When NaCa2Ge3O9H (space group P-1) is calculated with r2SCAN, the B0 is 80 GPa.